Computed values

## tetragonal Al<sub>24</sub>MnTi<sub>7</sub> (space group P4/mmm, #123)
DFT-r2SCAN results
remark: the magnetic order is undecided
largest atomic moment: 2.83 μB
magnetisation: 0.05 T
size of the spin polarisation at Fermi level: 6 %
lead of parallel spins over the best other order: 0.0 meV per magnetic atom

## hexagonal CoMnNb<sub>2</sub>Si<sub>2</sub> (space group P-62m, #189)
DFT-r2SCAN results
largest atomic moment: 2.88 μB
magnetisation: 0.12 T
size of the spin polarisation at Fermi level: 10 %
lead of parallel spins over the best other order: -78.1 meV per magnetic atom

## tetragonal FeAs (iron monoarsenide) (space group I4/mmm, #139)
r²SCAN+rVV10 results
largest atomic moment: 2.49 μB
magnetisation: 0.00 T
size of the spin polarisation at Fermi level: 0.00 %
lead of parallel spins over the best other order: -12.3 meV per magnetic atom
experiment: FeAs (MnP type, Pnma): ordered moment 0.5 μB (for Fe, double-helical spin order)

## orthorhombic RhNiZnO<sub>4</sub> (space group Imma, #74)
r²SCAN+U results
largest atomic moment: 1.56 μB
magnetisation: 0.16 T
size of the spin polarisation at Fermi level: 100 %
lead of parallel spins over the best other order: 42 meV per magnetic atom

## orthorhombic TcO<sub>3</sub> (technetium(VI) oxide) (space group Pnma, #62)
DFT-r2SCAN results
remark: the magnetic order is undecided
largest atomic moment: 0.19 μB
magnetisation: 0.00 T
lead of parallel spins over the best other order: -2 meV per magnetic atom

## rhombohedral MoBiO<sub>3</sub> (space group R3c, #161)
r²SCAN+U results
largest atomic moment: 1.71 μB
magnetisation: 0.00 T
lead of parallel spins over the best other order: -15 meV per magnetic atom

## orthorhombic MoMn<sub>2</sub>MgO<sub>6</sub> (space group Ibca, #73)
r²SCAN+U results
largest atomic moment: 4.08 μB
magnetisation: 0.00 T
lead of parallel spins over the best other order: -3 meV per magnetic atom

## Fe1 O3 Tl1 (space group #194)
r²SCAN+rVV10 results
largest atomic moment: 3.70 μB
magnetisation: 0.00 T
lead of parallel spins over the best other order: -235 meV per magnetic atom